DFT results

1. bare NiSi(010), in the setting Pnma, whose b is the shortest axis, Cl atom (bonded to Mo, and to Ni of the surface) of intact adsorbed MoCl5, coverage 0.89 per nm²: PBEsol ΔSCF on r2SCAN+rVV10 geometries (remark: not checked against measurements; the thin slab distorts; the surface is metastable, as it has a lower form; partly dissociated, with a bond stretched by over 18%; at best metastable, as a reacted form is lower) core-level Cl 2p3/2 binding-energy shift (relative to Cl bonded to H in gaseous HCl, after adding the adsorbate-free surface's work function) -4.21 eV
2. the aqueous cleavage of the Si-O bond of Si(OSiH3)F2-OSiH3 (a cluster model of SiO2) by HF, 4 further explicit waters, etchant at 1 mol/L, associative path: ωB97M-V/C-PCM//B3LYP-D4 (remark: this method missed its lab check) Gibbs energy barrier at 25 °C (largest rise from the reactants or any minimum reached first) 58.4 kJ/mol, log10 of the Eyring rate per bond in s⁻¹ (25 °C, 1 mol/L of etchant) 2.6
3. Ti(N(CH3)2)2 adsorbed on Si-terminated TiSi(210) (axes b < c < a): r2SCAN+rVV10//rev-vdW-DF2 (remark: the same calculation in rev-vdW-DF2 missed its lab check) formation energy (against Ti(s), CH4(g), NH3(g) and H2(g)) 1.66 eV
4. gas-phase dissociation CuCl(NMe3) → CuCl + NMe3: PBE0-D3(BJ)//ωB97X-D3(BJ) (remark: not checked against measurements) bond dissociation energy at 0 K 1.85 eV
5. Si₂H₆* → 2 SiH₃* step on Mo(110) bearing an adlayer of 4.5 N(CH₃)₂/nm², periodic surface cell of 1.12 square nanometres: rev-vdW-DF2 (remark: this method missed its lab check on clean surfaces' barriers; the layer rearranges into a higher form than its reference, and a lower one may exist; only an estimate, as no saddle converged) reverse activation barrier from the separately adsorbed products 3.67 eV
6. F on O's site in amorphous In-Zn oxide (In:Zn = 2:1), at an O site originally bonded to In at 2.04 Å, In at 2.05 Å, In at 2.11 Å, Fermi level at the conduction band minimum, against ½F2 and ½O2: HSE06 (relaxed in HSE06) (remark: a learned potential made the glass; not checked against measurements; one site in one model) formation energy (charge +1) -1.47 eV
7. the second intermediate in the aqueous cleavage of the Si-N bond of Si(NHSiH3)(NH2)2-NH2 (a cluster model of silicon nitride) by F⁻, 3 further explicit waters, etchant at 1 mol/L, associative path; at this point: adduct: ωB97M-V/SMD//B3LYP-D4 Si-N Wiberg bond order (bond to the leaving group) 0.43, intrinsic atomic orbital charge on the central Si 1.75 e, intrinsic atomic orbital charge on the leaving N -0.79 e, Si-F Wiberg bond order (new bond) 0.45
8. gas-phase reaction InCl2(NiPr2) → InCl2 + NiPr2: ωB97M(2)//PBE0-D3(BJ) (remark: not checked against measurements) bond dissociation enthalpy at 298 K 245.3 kJ/mol
9. alpha-GeSe (Pnma), P on Ge's site: G0W0 from r2SCAN + r2SCAN+rVV10 relaxation energies (remark: not converged with the cell's size; not checked against measurements) transition level above valence band (+1/-1) 0.95 eV
10. P21/c HfO₂, in-plane lattice fixed to the polar phase's (111) plane at +3% biaxial strain, most stable orientation of this phase: LDA (remark: not checked against measurements) shortest edge of the pseudocubic cell 4.908 Å, middle edge of the pseudocubic cell 5.072 Å, longest edge of the pseudocubic cell 5.284 Å
11. splitting of the germanium–hydrogen bond of GeH(SiH₃)₂–H (a cluster mimicking SiGe) by solvent water, +3 explicit H2O, pure H2O, direct, no adduct: ωB97M-V/SMD//B3LYP-D4 (remark: this method missed its lab check) Gibbs energy of the reactant complex relative to the separated reactants (25 °C) 21.3 kJ/mol, Gibbs energy of the transition state relative to the separated reactants (Ge-O forms, Ge-H breaks and 4 H transfers, 25 °C) 188.1 kJ/mol, Gibbs energy of the product complex relative to the separated reactants (25 °C) 29.0 kJ/mol
12. the gas-phase reaction B(OMe)3 → B(OMe)2 + OMe: CCSD(T)//PBE0-D3(BJ) (remark: not checked against measurements) bond dissociation enthalpy at 298 K 566.4 kJ/mol
13. F-transfer step from adsorbed SiHF₂ to the Rh(211) surface, SiHF₂* → SiHF* + F*: rev-vdW-DF2 (remark: this method missed its lab check; only an estimate, as no saddle converged; further bonds break past the saddle) activation barrier from the adsorbed reactant 0.70 eV
14. reaction Al(C2H5)2* + TiCpCl3* → Al(C2H5)2Cl* + TiCpCl2* on Al-terminated Al3Ti(110): r2SCAN+rVV10//rev-vdW-DF2 (remark: the same calculation in rev-vdW-DF2 missed its lab check; may include the slab's own magnetism; a lower minimum lies just before the saddle; the top lies below the separated reactants or products) activation barrier from the separately adsorbed reactants -0.01 eV
15. neutral Ar atom interacting with a neutral In atom in vacuum, Ar → In (at rest), vs. E_lab, classical scattering on the repulsive part of V(r), lowest state found: scalar-relativistic r2SCAN (remark: not checked against measurements) nuclear stopping cross section (at 135 eV) 229 eV Å², nuclear stopping cross section (at 404 eV) 401 eV Å², nuclear stopping cross section (at 1348 eV) 703 eV Å², nuclear stopping cross section (at 4044 eV) 1030 eV Å²
16. the gas-phase reaction FeCpMe(CO)2 → FeCp(CO)2 + Me: PBE0-D3(BJ) Fe-C distance to the leaving ligand in the reactant 2.028 Å, total Wiberg-Mayer bond order to the leaving ligand 0.66, relaxed force constant of the bond that breaks 183 N/m, Bader charge on the leaving ligand in the reactant -0.25 e, electronic dissociation energy to unrelaxed fragments 227 kJ/mol